Computed values

PBEsol run on AlN₂SiTi₄ (space group P6̄m2, No. 187), point defect N_{Si}⁰, relative to the pure elements, supercell of 32 atoms finished: formation energy = 1.4 eV
r2SCAN+D3(BJ) run on SSe₂TeTiZr (space group P2/m, No. 10) finished: formation energy = -1.4 eV per atom